Computed values

| formula | case | theory | remark | result |
|---|---|---|---|---|
| Ga₂O₃ in the amorphous state | O atom (bonded to 3 Ga; 3.84 Å from the defect) at an O vacancy (charge 0; the missing O was bonded to 3 Ga; nearest metals Ga at 1.5 Å, Ga at 1.6 Å, Ga at 2.1 Å, Ga at 3.2 Å and Ga at 3.4 Å) | LAK on r²SCAN geometries | such values missed their lab check; a learned potential made the glass | C_Q(¹⁷O) 6.40 MHz |
| amorphous oxide with a metal composition of In:Ga:Zn = 2:1:1 | O atom (of a hydroxyl; neighbours In at 2.18 Å (which has 5 O), In at 2.30 Å (6 O), In at 2.31 Å (5 O); H at 0.973 Å; 0.97 Å from the defect) at an O vacancy holding two H (charge +2; as one H on metal and a hydroxyl; the missing O was bonded to 1 In, 2 Ga and 1 Zn; nearest metals Ga at 1.7 Å, Zn at 2.0 Å, In at 2.2 Å, Ga at 2.9 Å and In at 3.8 Å) | DFT (r2SCAN) | such values missed their lab check; a learned potential made the glass | C_Q(¹⁷O) -6.48 MHz; EFG asymmetry parameter η 0.45 |
| amorphous oxide with a metal composition of In:Ga:Zn = 1:4:1 | O atom (bonded to 3 Ga; 2.67 Å from the defect) at an O vacancy (charge 0; the missing O was bonded to 3 Ga; nearest metals Ga at 1.5 Å, Ga at 1.6 Å, Ga at 2.6 Å, Ga at 3.5 Å and Zn at 3.5 Å) | DFT (r2SCAN) | such values missed their lab check; a learned potential made the glass | C_Q(¹⁷O) 6.55 MHz; EFG asymmetry parameter η 0.28 |
| amorphous oxide with a metal composition of In:Ga:Zn = 1:2:1 | O atom (bonded to 1 In and 2 Ga; 3.58 Å from the defect) at interstitial H (charge -1; as H on metal; nearest metals Ga at 1.6 Å, Ga at 2.7 Å, Zn at 2.7 Å, Zn at 3.0 Å and Zn at 3.3 Å) | LAK on r²SCAN geometries | such values missed their lab check; a learned potential made the glass; usually not the lowest form at this charge | C_Q(¹⁷O) 4.65 MHz |
| Ga-Zn-O in the amorphous phase (Ga:Zn at. ratio 2:1) | O atom (bonded to 2 Ga and 1 Zn at 1.85 to 2.02 Å), quenched sample no. 6, free of defects | HSE06 on r²SCAN geometries | such values missed their lab check; a learned potential made the glass | C_Q(¹⁷O) 5.50 MHz |
| In-Ga-O in the amorphous phase (In:Ga at. ratio 1:5) | O atom (bonded to 3 Ga; 3.89 Å from the defect) at an O vacancy (charge +2; the missing O was bonded to 3 Ga; nearest metals Ga at 1.9 Å, Ga at 2.2 Å, Ga at 2.8 Å, Ga at 3.0 Å and Ga at 3.3 Å) | HSE06 on r²SCAN geometries | such values missed their lab check; a learned potential made the glass; includes a lasting rearrangement of the glass; the sign means little, as η is near 1 | C_Q(¹⁷O) 5.28 MHz |
| amorphous In-Zn oxide (In:Zn = 5:1) | O atom (bonded to 3 In; 2.83 Å from the defect) at interstitial H (charge -1; as a hydroxyl; nearest metals Zn at 2.5 Å, Zn at 2.7 Å, In at 2.8 Å, In at 2.8 Å and In at 2.9 Å) | HSE06 on r²SCAN geometries | such values missed their lab check; a learned potential made the glass; it may ionize in a larger cell; metals trap two of the electrons, and in HSE06 such forms are almost never as stable as charge +1 | C_Q(¹⁷O) 5.16 MHz |
| amorphous oxide with a metal composition of In:Ga:Zn = 3:1:2 | O atom (bonded to 2 In, 1 Ga and 1 Zn; 3.45 Å from the defect) at interstitial H (charge +1; as a hydroxyl; nearest metals In at 2.5 Å, Ga at 2.5 Å, In at 2.6 Å, In at 2.7 Å and Zn at 2.8 Å) | HSE06 on r²SCAN geometries | such values missed their lab check; a learned potential made the glass | C_Q(¹⁷O) -2.83 MHz |
| In-Ga-O in the amorphous phase (In:Ga at. ratio 3:1) | O atom (bonded to 1 In and 2 Ga; 3.21 Å from the defect) at an O vacancy (charge 0; the missing O was bonded to 2 In and 2 Ga; nearest metals Ga at 1.7 Å, In at 2.3 Å, Ga at 2.4 Å, In at 2.5 Å and Ga at 3.5 Å) | DFT (r2SCAN) | such values missed their lab check; a learned potential made the glass; the structure isn't a minimum in HSE06; it may ionize in a larger cell | C_Q(¹⁷O) 3.72 MHz; EFG asymmetry parameter η 0.23 |
| a-InGaZnO₄ (low density, 5.24 g/cc) | O atom (bonded to 2 Ga and 1 Zn; 2.50 Å from the defect) at interstitial H (charge -1; as a hydroxyl; nearest metals Zn at 2.5 Å, Zn at 2.6 Å, In at 2.8 Å, Ga at 2.9 Å and Zn at 3.1 Å) | DFT (r2SCAN) | such values missed their lab check; a learned potential made the glass; the structure isn't a minimum in HSE06; metals trap two of the electrons, and in HSE06 such forms are almost never as stable as charge +1 | C_Q(¹⁷O) 5.23 MHz; EFG asymmetry parameter η 0.85 |
| amorphous oxide with a metal composition of In:Ga:Zn = 5:1:6 | O atom (bonded to 4 In; 2.27 Å from the defect) at an O vacancy (charge +2; the missing O was bonded to 3 In; nearest metals In at 2.1 Å, In at 2.3 Å, In at 2.4 Å, In at 3.0 Å and In at 3.2 Å) | HSE06 on r²SCAN geometries | such values missed their lab check; a learned potential made the glass; the sign means little, as η is near 1 | C_Q(¹⁷O) 1.71 MHz |
| amorphous In-Ga oxide (In:Ga = 2:1) | O atom (bonded to 1 In and 2 Ga; 3.22 Å from the defect) at an O vacancy holding one H (charge +1; as H on metal; the missing O was bonded to 2 In and 1 Ga; nearest metals Ga at 1.9 Å, In at 2.1 Å, In at 2.4 Å, Ga at 3.0 Å and In at 3.1 Å) | DFT (r2SCAN) | such values missed their lab check; a learned potential made the glass | C_Q(¹⁷O) 4.67 MHz; EFG asymmetry parameter η 0.51 |
| amorphous In-Zn oxide (In:Zn = 2:1) | O atom (bonded to 3 In; 2.65 Å from the defect) at an O vacancy holding two H (charge +2; as one H on metal and a hydroxyl; the missing O was bonded to 3 In and 1 Zn; nearest metals In at 2.1 Å, In at 2.1 Å, In at 2.6 Å, Zn at 2.9 Å and In at 3.2 Å) | LAK on r²SCAN geometries | such values missed their lab check; a learned potential made the glass | C_Q(¹⁷O) 4.97 MHz |
| amorphous oxide with a metal composition of In:Ga:Zn = 2:1:2 | O atom (bonded to 1 Ga and 3 Zn; 3.24 Å from the defect) at an O vacancy holding one H (charge -1; as H on metal; the missing O was bonded to 1 In, 1 Ga and 1 Zn; nearest metals Ga at 1.5 Å, Zn at 1.9 Å, In at 2.0 Å, Zn at 3.4 Å and Zn at 3.7 Å) | LAK on r²SCAN geometries | such values missed their lab check; a learned potential made the glass; it may ionize in a larger cell; metals trap two of the electrons, and in HSE06 such forms are almost never as stable as charge +1 | C_Q(¹⁷O) 3.17 MHz |
| amorphous oxide with a metal composition of In:Ga:Zn = 4:1:1 | O atom (bonded to 1 In, 1 Ga and 1 Zn; to 2 In, 1 Ga and 1 Zn without the defect; 1.79 Å from the defect) at an O vacancy (charge +2; the missing O was bonded to 3 In and 1 Ga; nearest metals Ga at 2.3 Å, In at 2.6 Å, In at 2.6 Å, In at 2.6 Å and Zn at 2.7 Å) | DFT (r2SCAN) | such values missed their lab check; a learned potential made the glass | C_Q(¹⁷O) -3.37 MHz; EFG asymmetry parameter η 0.55 |
| In₂O₃ in the amorphous state | O atom (bonded to 4 In; 3.38 Å from the defect) at an O vacancy holding two H (charge +2; as one H on metal and a hydroxyl; the missing O was bonded to 4 In; nearest metals In at 2.1 Å, In at 2.1 Å, In at 2.4 Å, In at 2.6 Å and In at 3.5 Å) | LAK on r²SCAN geometries | such values missed their lab check; a learned potential made the glass | C_Q(¹⁷O) -2.21 MHz |
| In-Ga-O in the amorphous phase (In:Ga at. ratio 1:1) | O atom (bonded to 1 In and 2 Ga at 1.85 to 2.29 Å), quenched sample no. 5, free of defects | DFT (r2SCAN) | such values missed their lab check; a learned potential made the glass | C_Q(¹⁷O) 5.64 MHz; EFG asymmetry parameter η 0.29 |
| amorphous In-Ga oxide (In:Ga = 1:2) | O atom (bonded to 2 In and 1 Ga; 3.76 Å from the defect) (the lower in coupling of 2 such) at interstitial H (charge +1; as a hydroxyl; nearest metals Ga at 2.2 Å, Ga at 2.4 Å, Ga at 2.5 Å, In at 2.9 Å and Ga at 3.3 Å) | HSE06 on r²SCAN geometries | such values missed their lab check; a learned potential made the glass | C_Q(¹⁷O) 5.09 MHz |
| Ga-Zn-O in the amorphous phase (Ga:Zn at. ratio 5:1) | O atom (bonded to 3 Ga; 2.93 Å from the defect) at an O vacancy (charge 0; the missing O was bonded to 3 Ga and 1 Zn; nearest metals Ga at 1.6 Å, Ga at 1.8 Å, Ga at 2.1 Å, Zn at 2.7 Å and Ga at 3.5 Å) | HSE06 on r²SCAN geometries | such values missed their lab check; a learned potential made the glass | C_Q(¹⁷O) 5.94 MHz |
| In-Zn-O in the amorphous phase (In:Zn at. ratio 1:5) | O atom (bonded to 4 Zn at 1.96 to 2.03 Å), quenched sample no. 5, free of defects | DFT (r2SCAN) | such values missed their lab check; a learned potential made the glass | C_Q(¹⁷O) 2.45 MHz; EFG asymmetry parameter η 0.57 |
| amorphous In-Ga-Zn oxide (In:Ga:Zn = 2:3:1) | O atom (bonded to 2 Ga and 1 Zn; 2.47 Å from the defect) at interstitial H (charge +1; as a hydroxyl; nearest metals Ga at 2.5 Å, Ga at 2.6 Å, Ga at 2.6 Å, Zn at 2.7 Å and In at 2.8 Å) | LAK on r²SCAN geometries | such values missed their lab check; a learned potential made the glass | C_Q(¹⁷O) 5.47 MHz |
| amorphous oxide with a metal composition of In:Ga:Zn = 1:3:2 | O atom (bonded to 2 In and 2 Ga at 1.90 to 2.47 Å), quenched sample no. 6, free of defects | DFT (r2SCAN) | such values missed their lab check; a learned potential made the glass | C_Q(¹⁷O) -3.30 MHz; EFG asymmetry parameter η 0.73 |
| amorphous Ga-Zn oxide (Ga:Zn = 1:2) | O atom (bonded to 1 Ga and 2 Zn; 3.81 Å from the defect) at interstitial H (charge -1; as H on metal; nearest metals Zn at 1.6 Å, Zn at 1.7 Å, Ga at 2.5 Å, Zn at 2.9 Å and Zn at 2.9 Å) | LAK on r²SCAN geometries | such values missed their lab check; a learned potential made the glass; usually not the lowest form at this charge; includes a lasting rearrangement of the glass | C_Q(¹⁷O) 4.43 MHz |
| amorphous In-Zn oxide (In:Zn = 1:2) | O atom (bonded to 1 In and 3 Zn; 3.37 Å from the defect) at an O vacancy holding two H (charge 0; as two H on metals; the missing O was bonded to 2 In and 1 Zn; nearest metals Zn at 1.8 Å, In at 1.9 Å, In at 2.4 Å, In at 3.1 Å and Zn at 3.6 Å) | DFT (r2SCAN) | such values missed their lab check; a learned potential made the glass | C_Q(¹⁷O) 2.28 MHz; EFG asymmetry parameter η 0.62 |
| amorphous Ga-Zn oxide (Ga:Zn = 1:1) | O atom (bonded to 1 Ga and 3 Zn at 1.87 to 2.23 Å), defect-free, quenched sample 3 | DFT (r2SCAN) | such values missed their lab check; a learned potential made the glass | C_Q(¹⁷O) -2.45 MHz; EFG asymmetry parameter η 0.70 |
| In-Zn-O in the amorphous phase (In:Zn at. ratio 1:1) | O atom (bonded to 3 Zn at 1.91 to 1.95 Å), quenched sample no. 5, free of defects | DFT (r2SCAN) | such values missed their lab check; a learned potential made the glass | C_Q(¹⁷O) -3.86 MHz; EFG asymmetry parameter η 0.84 |
| amorphous oxide with a metal composition of In:Ga:Zn = 2:1:3 | O atom (bonded to 3 In and 1 Zn; 3.99 Å from the defect) at an O vacancy holding two H (charge 0; as two H on metals; the missing O was bonded to 1 Ga and 3 Zn; nearest metals Zn at 1.9 Å, Zn at 2.0 Å, Zn at 2.5 Å, Ga at 3.2 Å and Zn at 3.3 Å) | LAK on r²SCAN geometries | such values missed their lab check; a learned potential made the glass | C_Q(¹⁷O) -2.71 MHz |
| amorphous In-Ga-Zn oxide (In:Ga:Zn = 3:2:1) | O atom (bonded to 1 In, 1 Ga and 1 Zn; 3.08 Å from the defect) at interstitial H (charge -1; as H on metal; nearest metals Zn at 1.8 Å, In at 1.9 Å, Ga at 2.6 Å, Ga at 3.0 Å and In at 3.0 Å) | LAK on r²SCAN geometries | such values missed their lab check; a learned potential made the glass; usually not the lowest form at this charge | C_Q(¹⁷O) -3.20 MHz |
| In-Zn-O in the amorphous phase (In:Zn at. ratio 1:3) | O atom (bonded to 4 Zn; 3.65 Å from the defect) at an O vacancy holding one H (charge +1; as H on metal; the missing O was bonded to 1 In and 3 Zn; nearest metals In at 1.8 Å, Zn at 2.1 Å, Zn at 2.2 Å, Zn at 2.2 Å and In at 3.3 Å) | LAK on r²SCAN geometries | such values missed their lab check; a learned potential made the glass | C_Q(¹⁷O) 1.52 MHz |
| amorphous oxide with a metal composition of In:Ga:Zn = 10:1:1 | O atom (bonded to 2 In and 1 Ga; 3.24 Å from the defect) at an O vacancy (charge 0; the missing O was bonded to 2 In and 1 Ga; nearest metals In at 1.7 Å, Ga at 1.8 Å, In at 2.6 Å, Zn at 3.7 Å and Ga at 3.8 Å) | DFT (r2SCAN) | such values missed their lab check; a learned potential made the glass | C_Q(¹⁷O) -4.51 MHz; EFG asymmetry parameter η 0.80 |